Calculations on Cl diffusion along the Σ5 (001) twist grain boundary in bcc Mo with DFT-r2SCAN (remark: this method missed its lab check) yield a segregation energy from its most stable site in bulk Mo (negative if bound) of -2.17 eV.